Calculated properties

Calculations on P42/nmc-phase ZrO₂ whose cation sites are 6.25% Tm and whose O sites are 1.56% vacant, the vacancies compensating the dopant (stress-free, one quasi-random Zr30Tm2O63 cell) with r2SCAN+rVV10 yield a mean Tm charge state from Bader partitioning, positive for electron loss of 2.23 e, a mean Zr charge state from Bader partitioning, positive for electron loss of 2.69 e and a mean O charge state from Bader partitioning, positive for electron loss of -1.35 e.